Within rev-vdW-DF2, the loss of one Cl atom from adsorbed AlHCl2 to the Co(0001) surface, leaving AlHCl* and Cl* (remark: this method missed its lab check; a bond is so stretched that an adsorbate may be little more than its pieces; the path may not begin at the reactant's pose; the top lies below the separated reactants or products) is found to have an activation barrier from the adsorbed reactant of -0.02 eV.

a pair of neutral He and Au atoms in vacuum (lowest-lying state found, measured from the free-atom dissociation limit) was studied in scalar-relativistic MP2 (remark: not checked against measurements), where its interaction energy (0.1 Å apart) equals 9627.7 eV, its interaction energy (0.125 Å apart) equals 6558.4 eV, its interaction energy (0.15 Å apart) equals 4664.6 eV, its interaction energy (0.2 Å apart) equals 2581.2 eV, its interaction energy (0.25 Å apart) equals 1580.1 eV and its interaction energy (0.3 Å apart) equals 1041.0 eV.

Within rev-vdW-DF2, Ti(HF)(NH)F2* → Ti(NH)F2* + HF* on N/Ti-terminated TiN(100) (remark: this method missed its lab check; freeing the products takes more than this barrier; no saddle, as the path falls straight to the products; a reactant or product has no intact minimum) is found to have an energy of the proposed path's top above the adsorbed reactant of 0.11 eV.

the Σ41 (443)[1-10] symmetric tilt grain boundary in CsCl-type NiAl was studied in r²SCAN + Landauer transport (remark: this method missed its lab check on pure metals' clean boundaries), where its specific resistance equals 0.756 fΩ m², its mean electron reflection probability equals 44.8 % and its Landauer conductance per area equals 0.5926 ×10¹⁵ S/m².